With r2SCAN+D3(BJ), we obtain for an ultrathin sheet of In2SSe2 [C2/m] (1 layer thick) an electron effective mass of 0.48 m_e.
With HSE06+D3, we obtain for Sn3PtS8 [P-3m1] an electron effective mass of 1.04 m_e.
With HISS, we obtain for CdSnWO6 [P42nm] an electron effective mass of 0.83 m_e.
With SCAN, we obtain for Au2SiO3 [Cc] an electron effective mass of 0.94 m_e.
Calculations on W2S3Te [P2/m] with BEEF-vdW (remark: doubtful) yield an electron effective mass of 0.64 m_e.
Calculations on Li4CuNCl2 [Immm] with DFT-LDA yield an electron effective mass of 0.44 m_e.
Calculations on Li6Be3Si2Ge [Imm2] with optB88-vdW (remark: doubtful) yield an electron effective mass of 0.45 m_e.
With MS1, we obtain for MgPb2S3 [P-3m1] an electron effective mass of 0.31 m_e.
Calculations on MgBeCd4Zn2Te8 [Cm] with r2SCAN meta-GGA yield an electron effective mass of 0.13 m_e.
With r2SCAN meta-GGA, we obtain for PbBiSbO6 [P312] an electron effective mass of 0.46 m_e.
Calculations on K2SrCr2O8 [R-3m] with HSE06 hybrid DFT yield an electron effective mass of 2.68 m_e.
With r2SCAN meta-GGA, we obtain for Li6TaNbO8 [Pm] an electron effective mass of 5.33 m_e.